At the AM05 level, Ta3NbN4O4 (P1) (remark: doubtful: it includes the strain energy of another functional's geometry) shows a mixing enthalpy with respect to P21/c TaNO and P21/c NbNO of -0.205 meV atom⁻¹.
At the AM05 level, TaNb3N4O4 (P1) (remark: doubtful: it includes the strain energy of another functional's geometry) shows a mixing enthalpy with respect to P21/c TaNO and P21/c NbNO of -0.162 meV atom⁻¹.